Q: What does revPBE give for cubic W3Mn in #223 (remark: doubtful)?
A: The density of states within about 0.2 eV of the Fermi level is 1.093 states/eV per atom.

Q: What does PBE give for rhombohedral BePdF6 in #148 (-3.6% equibiaxial strain in (0001), other strain components zero)?
A: The calculated smallest direct gap is 1.655 eV.

Task: estimate the PBE+D3(BJ) result for hexagonal NbMoS4 in #187 (+3% equibiaxial strain in (0001)).
Answer: strain normal to the (0001) plane -0.712 %

Task: estimate the PBEsol result for tetragonal LaYFe2O6 in #123.
Answer: net magnetic moment 0.6 μB/atom

Task: estimate the PBE+D3 result for Ge3Si3N8 in P-6 (-1.5% biaxial strain in the (0001) plane).
Answer: calculated band gap 3.6 eV

Task: estimate the r2SCAN result for trigonal Ga6PAs5 in #156 (-1.2% equibiaxial strain in (10-10)).
Answer: volume 22 Å³/atom

Q: What does r2SCAN+rVV10 give for CoNi2Si6 in P-3m1 (-4.5% biaxial strain in the (0001) plane, other dimensions held)?
A: The density of states within about 0.2 eV of the Fermi level is 0.104 states/eV per atom, the energy relative to the unstrained cell is 84.28 meV/atom and the mean in-plane stress, positive in tension is -26.70 GPa.

Task: estimate the PBE+D3(BJ) result for W3MoS8 in P-6m2 (+1.2% biaxial strain in the (0001) plane).
Answer: mean electron effective mass 0.66 m_e

Task: estimate the r2SCAN result for monoclinic ordered Hf0.75Zr0.25N in #12 (uniaxially strained by -1.5% along [010]).
Answer: longest distance from N to its first shell of neighbours 2.325 Å and mean transverse strain 0.430 %

Q: What does PBEsol give for YInAlN3 in P3m1 (-1% biaxial strain in the (0001) plane)?
A: The calculated band gap is 1.4 eV.

Q: What does LDA give for hexagonal CoCu in #187?
A: The density of states within about 0.2 eV of the Fermi level is 1.154 states/eV per atom, the mean Fermi velocity is 2.935 10⁵ m/s, the spin polarisation near the Fermi level is -68.62 % and the largest spin moment on one atom is 1.561 μB.

Task: estimate the LDA result for orthorhombic Co2PtPd in #47.
Answer: density of states within about 0.2 eV of the Fermi level 1.228 states/eV per atom, mean Fermi velocity 3.001 10⁵ m/s, spin polarisation near the Fermi level -67.24 % and largest spin moment on one atom 1.774 μB